Simulation summary

crystal; symmetry; method; shear modulus–atomic spacing product normalised to the RPA surface energy γ_RPA
YAg2; I4/mmm; derived from r²SCAN, and from the RPA on the lowest face (on RPBE's orbitals, with r²SCAN's relaxation); 7.12
MgRu2Sb; Fm-3m; derived from r²SCAN+rVV10, and from the RPA on the lowest face (on RPBE's orbitals, with r²SCAN+rVV10's relaxation); 14.6
NbBe4; I4/mmm; derived from r²SCAN, and from the RPA on the lowest face (on RPBE's orbitals, with r²SCAN's relaxation); 10.0
Dy2RhAl4Si2; I4/mmm; derived from r²SCAN, and from the RPA on the lowest face (on RPBE's orbitals, with r²SCAN's relaxation); 14.0